First-principles data

With DFT-r2SCAN, we obtain for calcite-type MgCO3 a theoretical density of 3.02 g/cm^3, a ΔE vs. competing phases of -150 meV per atom and an E_coh per atom of 5.78 eV/atom. Experimentally, it has a density of 3 g/cm³ (magnesite, 288 to 293 K) and a cohesive energy of 2707.7 kJ/mol (enthalpy of atomisation at 298 K).
With DFT-r2SCAN, we obtain for Sm7Rh3 (P63mc) a theoretical density of 8.36 g/cm^3.
With DFT-r2SCAN, we obtain for CrPd2Cu (P4/mmm) a theoretical density of 9.74 g/cm^3, a ΔE vs. competing phases of -2 meV per atom, an E_coh per atom of 4.04 eV/atom and a D(EF) of 0.60 per eV per atom.
Calculations on BeHgSn2As4 (I-42m) with r2SCAN+rVV10 yield a theoretical density of 6.27 g/cm^3, a ΔE vs. competing phases of 16 meV per atom and an E_coh per atom of 3.11 eV/atom.
With DFT-PBEsol, we obtain for CdAlBiTe (R3m) a theoretical density of 6.00 g/cm^3, a ΔE vs. competing phases of 48 meV per atom and a D(EF) of 0.00 per eV per atom.
With r2SCAN+U, we obtain for Mg2Ti3O8 (P63mc) a theoretical density of 3.74 g/cm^3 and a ΔE vs. competing phases of 46 meV per atom.
With r2SCAN+D4, we obtain for LaLuPt (P4/nmm) a theoretical density of 10.65 g/cm^3, a ΔE vs. competing phases of 14 meV per atom and a D(EF) of 1.04 per eV per atom.
With DFT-r2SCAN, we obtain for TaFe4Ir (F-43m) a theoretical density of 12.80 g/cm^3, a ΔE vs. competing phases of 63 meV per atom, an E_coh per atom of 5.78 eV/atom and a D(EF) of 1.06 per eV per atom.
Calculations on ScRh6P4 (P-6) with DFT-r2SCAN yield a theoretical density of 8.48 g/cm^3, a ΔE vs. competing phases of 46 meV per atom, an E_coh per atom of 5.52 eV/atom and a D(EF) of 0.39 per eV per atom.
Calculations on Mg2SnS4 (Pnma) with DFT-r2SCAN yield a theoretical density of 3.21 g/cm^3, a ΔE vs. competing phases of 10 meV per atom and an E_coh per atom of 3.80 eV/atom. Experimentally, Mg2SnS4 (Pnma) has a density of 3.237 g/cm³ (orthorhombic, single crystal, calculated from X-ray cell).
Calculations on PbS3 (P21/m) with r2SCAN+rVV10 yield a theoretical density of 4.73 g/cm^3, a ΔE vs. competing phases of 82 meV per atom and an E_coh per atom of 3.34 eV/atom.
Calculations on ilmenite-type TiSnO3 with r2SCAN+rVV10 yield a theoretical density of 4.69 g/cm^3, a ΔE vs. competing phases of 27 meV per atom and an E_coh per atom of 5.97 eV/atom.
Calculations on CdAs2 (I4122) with DFT-r2SCAN yield a theoretical density of 5.71 g/cm^3, a ΔE vs. competing phases of -31 meV per atom and an E_coh per atom of 2.42 eV/atom. Experiment gives it a density of 5.88 g/cm³ (tetragonal).
Calculations on Ti2SiN (P63/mmc) with DFT-r2SCAN yield a theoretical density of 4.68 g/cm^3, a ΔE vs. competing phases of 59 meV per atom, an E_coh per atom of 6.02 eV/atom and a D(EF) of 0.32 per eV per atom.
With DFT-r2SCAN, we obtain for InAlN2 (I-42d) a theoretical density of 5.54 g/cm^3, a ΔE vs. competing phases of 35 meV per atom and an E_coh per atom of 4.72 eV/atom.
With DFT-r2SCAN, we obtain for NaMgAs (P4/nmm) a theoretical density of 2.96 g/cm^3, a ΔE vs. competing phases of -96 meV per atom and an E_coh per atom of 2.68 eV/atom.
With DFT-r2SCAN, we obtain for CsAlS2 (C2/c) a theoretical density of 3.28 g/cm^3, a ΔE vs. competing phases of 15 meV per atom and an E_coh per atom of 4.09 eV/atom.
With DFT-r2SCAN, we obtain for BeCdGe2As4 (I-4) a theoretical density of 5.24 g/cm^3, a ΔE vs. competing phases of 39 meV per atom and an E_coh per atom of 3.17 eV/atom.
Calculations on CsCu3O2 (P-3m1) with r2SCAN+U yield a theoretical density of 4.71 g/cm^3 and a ΔE vs. competing phases of -25 meV per atom.
Calculations on Pt5Ge2 (C2/c) with DFT-r2SCAN yield a theoretical density of 16.40 g/cm^3, a ΔE vs. competing phases of 3 meV per atom, an E_coh per atom of 5.53 eV/atom and a D(EF) of 0.47 per eV per atom.
Calculations on Zr3Ru4In (R-3m) with DFT-r2SCAN yield a theoretical density of 9.67 g/cm^3, a ΔE vs. competing phases of -47 meV per atom, an E_coh per atom of 6.20 eV/atom and a D(EF) of 0.45 per eV per atom.
With r2SCAN+rVV10, we obtain for NaGe3SbTe5 (R3m) a theoretical density of 5.84 g/cm^3, a ΔE vs. competing phases of 30 meV per atom and an E_coh per atom of 3.09 eV/atom.
Calculations on Er2GaTe (C2/m) with DFT-r2SCAN yield a theoretical density of 8.09 g/cm^3, a ΔE vs. competing phases of 217 meV per atom and a D(EF) of 0.55 per eV per atom.
With r2SCAN+rVV10, we obtain for BiNbO4 (Pbcn) a theoretical density of 7.22 g/cm^3, a ΔE vs. competing phases of 26 meV per atom and an E_coh per atom of 5.78 eV/atom. As measured, BiNbO4 (phase not stated) has a density of 7.297 g/cm³ (from XRD lattice parameters).